DFT results

Formula & Case & Functional & Remark & Number of free holes per dopant atom \\
\hline
Al-doped SiGe (F-43m, 3.7×10²⁰ cm⁻³, 1.56% of Ge sites substituted) & chemically ordered alloy, periodic neutral impurities, r2SCAN lattice of the undoped host, spin-orbit coupling neglected & TASK on r2SCAN geometries & not checked against measurements & 1 \\